Calculated properties

DFT (PBEsol) run on amorphous SiO₂ with 4.1 OH/nm², band of the Si-O stretch of OH bonded to Si (mixed with the bend of OH bonded to Si; motion of the slab's own bonds; the highest in wavenumber of 3 such; one mode per cell) at the reacting site after the step O-SiHCl2* + H2O → O-SiHCl(OH)* + HCl (earlier: SiHCl3 binds at O-H and loses Cl as HCl), supercell cross-section 1.5 nm² (remark: not checked against measurements; one small patch, and a learned potential made the glass; the product may have lower forms) finished: I_IR per cell (E ⊥ surface) = 11 km/mol
DFT (PBEsol) run on bare silicon (001) surface with a 2×1 reconstruction, band of the antisymmetric Si-H stretch of SiH2 bonded to two Ge (one mode per cell) at the reacting site after the step SiH2(g) → SiH2* (at neighbouring atoms of two dimers in one row (bare Ge and bare Ge)), supercell cross-section 2.4 nm² (remark: not checked against measurements; the product may have lower forms) finished: I_IR per cell (E ⊥ surface) = 28 km/mol